Calculated properties

NaNiSi [P4/nmm] / r2SCAN+rVV10 / formation enthalpy -0.2 eV/atom
tetragonal PrFeSi3 [I4mm], spin-unpolarized / r2SCAN meta-GGA / formation enthalpy -0.4 eV/atom
tetragonal CaThSc2Si2 [P4/nmm] / r2SCAN meta-GGA / formation enthalpy -0.6 eV/atom
rhombohedral PuNi2Al [R-3m] / r2SCAN meta-GGA / formation enthalpy -0.3 eV/atom